Calculated properties

compound  symmetry  method  result  measured
tetragonal Mn<sub>2</sub>ZnAs<sub>2</sub>  P4<sub>2</sub>/nmc  UppASD on a fit to orders in HSE06  Néel temperature that the spin dynamics takes 398 K; frequency of the highest magnons at 300 K 26.8 THz; width of the highest magnons' line at 300 K 3.0 THz  -
monoclinic Cs<sub>2</sub>BiCu<sub>3</sub>S<sub>4</sub>  P2<sub>1</sub>/m  r2SCANh  net moment 0.00 μB per atom  -
triclinic BiTiO<sub>3</sub>  P-1  r2SCAN+U+rVV10  density 7.25 g/cm³; energy above competing phases 40 meV/atom; states at Fermi level 0.04 per eV per atom  -
tetragonal Fe<sub>11</sub>CuAl<sub>22</sub>  P4/mmm  a learned potential, harmonic, on a structure that the potential relaxed and DFT didn't  lowest optical phonon at Γ (negative if imaginary) by a learned potential 39 cm⁻¹; highest phonon at Γ without the LO shift by a learned potential 461 cm⁻¹; lowest phonon among the waves that double the cell (negative if imaginary) by a learned potential 19 cm⁻¹; most imaginary phonon (negative, or 0 if there is none) by a learned potential 0 cm⁻¹; top of the phonon spectrum by a learned potential 464 cm⁻¹; mean phonon frequency by a learned potential 281 cm⁻¹  -
trigonal Mg<sub>5</sub>Se<sub>3</sub>  P3  r2SCAN+rVV10  energy of formation -1.06 eV per atom  -
monoclinic BaSiAs<sub>2</sub>S<sub>6</sub>  P2<sub>1</sub>/c  r2SCAN  net moment 0.00 μB per atom  -
rhombohedral Ir<sub>6</sub>Ge  R-3  r2SCAN  energy of formation 0.06 eV per atom  -
monoclinic LaAgRuO<sub>4</sub>  P2<sub>1</sub>/c  r2SCAN  largest atomic moment 1.21 μB; magnetisation 0.00 T; size of the spin polarisation at Fermi level 31 %; lead of parallel spins over the best other order -12 meV per magnetic atom  -
tetragonal La<sub>2</sub>Te<sub>3</sub>  P4<sub>2</sub>/nmc  r2SCAN+rVV10  density 6.14 g/cm³; cohesive energy 5.03 eV/atom  La2Te3 (I-43d): cohesive energy 4.76 eV per atom (heats of formation); La2Te3 (Th3P4-defect structure, I-43d): density 6.6 g/cm³
BiInWSe5  P-1  r2SCAN+rVV10  energy of formation -0.54 eV per atom  -
(112)-oriented orthorhombic Hf<sub>2</sub>Si surface  Pnma  r2SCAN  surface energy 1.94 J/m²  -
monoclinic NaLiTi<sub>2</sub>H<sub>2</sub>F<sub>12</sub>  C2/c  derived from DFT (r2SCAN)  band gap of the r2SCAN run from which G0W0 starts 5.21 eV  -